Calculated properties

Crystal	Symmetry	Case	Method	Remark	Result
β-Ca2SiO4	P21/c	N on O's site, site 4e at 0.33 0.75 0.31, in the growth that favours it most	r2SCAN with HSE06 band edges	-	defect formation energy of the +3 charge state for E_F at the valence band edge 0.64 eV; defect formation energy of the +2 charge state for E_F at the valence band edge -0.01 eV; defect formation energy of the +1 charge state for E_F at the valence band edge 0.92 eV; defect formation energy of the 0 charge state for E_F at the valence band edge 2.08 eV; defect formation energy of the -1 charge state for E_F at the valence band edge 4.59 eV
C₉H₁₀AgNO₃	P2₁	(001) facet, outermost layer H, subsurface H and C	r2SCAN+rVV10	-	scalar surface stress ½ Tr f (positive if tensile) 0.1 N/m
Mg₃RhPd₂	P4/mmm	(100) facet, outermost layer half a layer of Mg, subsurface RhPd₂	r²SCAN	-	E_surf 1.73 J/m^2
ordered MgTe₀.₂Se₀.₈	I4̄m2	neutral point defect V_Se, Wyckoff position 4f at (0, 0.5, 0.64), in the Se-rich limit	r2SCAN+rVV10	-	E_form 4.55 eV
CaGaO(BO3)	Ccc2	Be on B's site, in the growth that favours it most	r2SCAN with HSE06 band edges	-	formation energy for E_F in the middle of the band gap 1.42 eV
Hf4TiN4	I4/m	-	r²SCAN	-	nearest-neighbour Hf–N distance 2.17 Å; nearest-neighbour Ti–N distance 2.20 Å
Ag2Ga2Se3S	C2	Si on Ga's site, in the growth that favours it most	r2SCAN with HSE06 band edges	-	defect formation energy of the +1 charge state for E_F at the valence band edge -0.25 eV; defect formation energy of the 0 charge state for E_F at the valence band edge 1.38 eV; defect formation energy of the -1 charge state for E_F at the valence band edge 3.62 eV
Na₂PtSe₂	Cmc2₁	point defect V_Se, under growth conditions most conducive to the defect, on the 4a site at (0, 0.05, 0.26)	r2SCAN with HSE06 band edges	further charges may be stable	defect formation energy of the +2 charge state for E_F at the valence band edge 2.24 eV; defect formation energy of the 0 charge state for E_F at the valence band edge 1.82 eV; defect formation energy of the -1 charge state for E_F at the valence band edge 3.44 eV; defect formation energy of the -2 charge state for E_F at the valence band edge 5.08 eV